Simulation summary

r2SCAN on HSE06 geometries gives Ni incorporated on the Ga sublattice (NiGa) in wurtzite GaN (charge 0, spin 3/2, about C3v symmetry, nucleus: Ga with 4 N at 1.94 to 1.96 Å, 3.17 Å from the atom with the most spin, mean of 3 alike, the lower in isotropic coupling's size of 2 such) a CQ(⁶⁹Ga) of 2.72 MHz and an integrated spin magnetization in the atom's Voronoi volume of 0.005 electrons.
HSE06 gives the F–Li complex (FO–LiZn) in monoclinic ZnGaInO4 in #10 (Ga and Zn ordered in rows, charge +2, spin 1, on the O site with 3 In and 1 Zn at a mean 2.12 Å, about C1 symmetry, nucleus: Ga with 5 O at 1.87 to 2.11 Å, 1.91 Å from the atom with the most spin) a CQ(⁶⁹Ga) of -16.1 MHz, an EFG asymmetry parameter η of 0.70, an integrated spin magnetization in the atom's Voronoi volume of -0.011 electrons, a s-orbital spin population in the atom's PAW sphere of -0.005 electrons, a p-orbital spin population in the atom's PAW sphere of -0.011 electrons and a d contribution to the site's PAW-sphere spin magnetisation of -0.001 electrons.